DFT results

Within r²SCAN, MnAuZn6 (space group P4/mmm) is found to have a μ_0M_s of 0.36 T and a Fermi-level spin polarization of -22 %.

K2EuP4O12 (space group I-4) was studied in r²SCAN, where its μ_0M_s equals 0.29 T.

Within r²SCAN, BaMnP2S8 (space group P-3) is found to have a μ_0M_s of 0.13 T.

Within r²SCAN, CrPaSe4 (space group C2/c) is found to have a μ_0M_s of 0.25 T.

Within r2SCAN+rVV10, HgMnTe2 (space group R3m) is found to have a μ_0M_s of 0.35 T and a Fermi-level spin polarization of 69 %.

Within r²SCAN, TiCo5Ga2 (space group I4/mmm) is found to have a μ_0M_s of 0.85 T and a Fermi-level spin polarization of -4 %.

Within r2SCAN+U, Ac3MnGa2O9 (space group C2/m) is found to have a μ_0M_s of 0.25 T.

Within r²SCAN, Ba3Rh2IrO9 (space group R-3m) is found to have a μ_0M_s of 0.056 T and a Fermi-level spin polarization of -82 %.